W2C [P-31m], dissolved Na, rich limits set by the pure elements or spontaneous vacancies, ignoring other compounds / optB86b-vdW on r²SCAN geometries (remark: the same calculation in r2SCAN missed its lab check) / equilibrium Ea for W-vacancy-assisted diffusion from the ground-state site, W-rich: 4.81 eV / equilibrium Ea for W-vacancy-assisted diffusion from the ground-state site, C-rich: 4.73 eV